Formula & Symmetry & Theory & Remark & Result \\
\hline
K$_{2}$CuVS$_{4}$ & Fddd & r2SCAN+rVV10 & - & elastic constant (C44) 7.3 GPa; elastic constant (C55) 8.4 GPa; elastic constant (C66) 18.0 GPa \\
Sr2Pd3Si2 & C2/m & r²SCAN & - & elastic constant (C44) 26.9 GPa; elastic constant (C55) 28.5 GPa; elastic constant (C66) 17.2 GPa; elastic constant (C15) -13.3 GPa; elastic constant (C25) -7.6 GPa; elastic constant (C35) 13.9 GPa \\
Zr3NiO & Cmcm & r²SCAN & - & elastic constant (C44) 50.2 GPa; elastic constant (C55) 84.4 GPa; elastic constant (C66) 77.7 GPa \\
La4PtAg3 & Pmm2 & r²SCAN & elastically unstable & elastic constant (C44) 16.1 GPa; elastic constant (C55) -2.1 GPa; elastic constant (C66) 18.8 GPa \\
Sc4MgIr2 & R-3m & r²SCAN & - & elastic constant (C11) 127 GPa; elastic constant (C12) 90.6 GPa; elastic constant (C13) 98.7 GPa; elastic constant (C33) 137 GPa; elastic constant (C44) 34.4 GPa; elastic constant (C14) 11.3 GPa \\
Y$_{6}$IrS$_{5}$ & C2/m & r²SCAN & - & elastic constant (C46) 13.0 GPa \\
Pt$_{6}$Cu$_{5}$Si & Cmmm & r²SCAN & - & elastic constant (C44) 98.3 GPa; elastic constant (C55) 98.8 GPa; elastic constant (C66) 86.0 GPa \\
C$_{9}$H$_{8}$MnO$_{8}$ & P$\bar{1}$ & r2SCAN+rVV10 & - & elastic constant (C24) 13.5 GPa; elastic constant (C25) 3.4 GPa; elastic constant (C26) -3.6 GPa; elastic constant (C34) 5.3 GPa; elastic constant (C35) 4.9 GPa; elastic constant (C36) -3.0 GPa \\
GaTeF & Pnnm & r2SCAN+rVV10 & - & elastic constant (C44) 12.7 GPa; elastic constant (C55) 27.5 GPa; elastic constant (C66) 11.5 GPa \\
Pb$_{2}$TmSbO$_{6}$ & C2/m & r²SCAN & - & elastic constant (C46) -23.6 GPa \\
ordered Ba$_{0.5}$Sr$_{1.5}$In & Pmc2$_{1}$ & r²SCAN & - & elastic constant (C11) 42.1 GPa; elastic constant (C12) 15.8 GPa; elastic constant (C13) 14.7 GPa; elastic constant (C22) 40.4 GPa; elastic constant (C23) 12.0 GPa; elastic constant (C33) 22.4 GPa \\
SrSn$_{4}$ & Cmcm & r²SCAN & - & elastic constant (C11) 69.5 GPa; elastic constant (C12) 41.8 GPa; elastic constant (C13) 35.8 GPa; elastic constant (C22) 66.0 GPa; elastic constant (C23) 25.5 GPa; elastic constant (C33) 64.0 GPa \\
Mg$_{2}$Pt$_{3}$Ge & P6$_{3}$/mmc & r²SCAN & - & elastic constant (C11) 291 GPa; elastic constant (C12) 103 GPa; elastic constant (C13) 86.6 GPa; elastic constant (C33) 287 GPa; elastic constant (C44) 25.1 GPa \\
Nb$_{5}$Rh & Cmmm & r²SCAN & - & elastic constant (C44) 54.2 GPa; elastic constant (C55) 42.7 GPa; elastic constant (C66) 97.6 GPa \\
MgIn$_{2}$Bi$_{2}$ & Cm & r2SCAN+rVV10 & - & elastic constant (C44) 14.4 GPa; elastic constant (C55) 8.8 GPa; elastic constant (C66) 4.7 GPa; elastic constant (C15) 5.0 GPa; elastic constant (C25) 4.5 GPa; elastic constant (C35) 12.5 GPa \\
Gd2GeO5 & C2/c & r²SCAN & - & elastic constant (C46) 13.6 GPa \\
Tl$_{2}$Cd$_{2}$TeO$_{6}$ & C2/m & r²SCAN & - & elastic constant (C46) -1.3 GPa \\
Y$_{3}$As$_{2}$Te & P$\bar{3}$m1 & r2SCAN+rVV10 & - & elastic constant (C11) 144 GPa; elastic constant (C12) 38.1 GPa; elastic constant (C13) 51.6 GPa; elastic constant (C33) 127 GPa; elastic constant (C44) 65.3 GPa; elastic constant (C14) 20.4 GPa \\
SrMg2Ni & Cmcm & r²SCAN & - & elastic constant (C11) 57.8 GPa; elastic constant (C12) 25.6 GPa; elastic constant (C13) 35.5 GPa; elastic constant (C22) 43.9 GPa; elastic constant (C23) 21.8 GPa; elastic constant (C33) 66.5 GPa \\
TmCoSi$_{2}$ & Cmcm & r²SCAN & - & elastic constant (C44) 81.3 GPa; elastic constant (C55) 51.7 GPa; elastic constant (C66) 65.2 GPa \\
LiCuO$_{2}$ & C2/m & r²SCAN & - & elastic constant (C11) 115 GPa; elastic constant (C12) 35.0 GPa; elastic constant (C13) 34.0 GPa; elastic constant (C22) 387 GPa; elastic constant (C23) 66.7 GPa; elastic constant (C33) 193 GPa \\
Sc$_{4}$BiP$_{2}$ & Cmcm & r²SCAN & - & elastic constant (C11) 157 GPa; elastic constant (C12) 62.3 GPa; elastic constant (C13) 44.5 GPa; elastic constant (C22) 113 GPa; elastic constant (C23) 64.0 GPa; elastic constant (C33) 139 GPa \\
La$_{2}$FeN$_{2}$ & I4/mmm & r²SCAN & - & elastic constant (C11) 184 GPa; elastic constant (C12) 79.3 GPa; elastic constant (C13) 66.6 GPa; elastic constant (C33) 231 GPa; elastic constant (C44) 55.8 GPa; elastic constant (C66) 77.3 GPa \\
CaCrCuAs$_{2}$ & I$\bar{4}$m2 & r²SCAN & - & elastic constant (C11) 117 GPa; elastic constant (C12) 41.8 GPa; elastic constant (C13) 47.8 GPa; elastic constant (C33) 72.7 GPa; elastic constant (C44) 5.2 GPa; elastic constant (C66) 28.5 GPa \\
BaY$_{2}$F$_{8}$ & C2/m & r²SCAN & - & elastic constant (C11) 187 GPa; elastic constant (C12) 46.4 GPa; elastic constant (C13) 47.1 GPa; elastic constant (C22) 176 GPa; elastic constant (C23) 56.5 GPa; elastic constant (C33) 154 GPa \\
Ag$_{2}$SnSeS$_{2}$ & Cmc2$_{1}$ & r2SCAN+rVV10 & - & elastic constant (C11) 66.1 GPa; elastic constant (C12) 45.8 GPa; elastic constant (C13) 44.2 GPa; elastic constant (C22) 66.5 GPa; elastic constant (C23) 44.9 GPa; elastic constant (C33) 79.0 GPa \\
BaAg$_{2}$SiSe$_{2}$S$_{2}$ & C2 & r2SCAN+rVV10 & - & elastic constant (C46) -4.8 GPa \\
ZnIn4Ga5 & C2 & r²SCAN & - & elastic constant (C46) 3.0 GPa \\
ZrNi$_{3}$Zn$_{9}$ & C2/m & r²SCAN & - & elastic constant (C44) 94.7 GPa; elastic constant (C55) 57.9 GPa; elastic constant (C66) 69.3 GPa; elastic constant (C15) -2.3 GPa; elastic constant (C25) -1.5 GPa; elastic constant (C35) 0.7 GPa \\
Mn5Co & Cmmm & r²SCAN & - & elastic constant (C11) 213 GPa; elastic constant (C12) 76.1 GPa; elastic constant (C13) -2.7 GPa; elastic constant (C22) 121 GPa; elastic constant (C23) 78.3 GPa; elastic constant (C33) 210 GPa \\
CsZn2HP2O8 & Cmce & r²SCAN & - & elastic constant (C44) 23.1 GPa; elastic constant (C55) 21.2 GPa; elastic constant (C66) 11.9 GPa \\
Bi$_{2}$MgO$_{5}$ & Cmcm & r²SCAN & - & elastic constant (C44) 38.1 GPa; elastic constant (C55) 49.1 GPa; elastic constant (C66) 20.5 GPa \\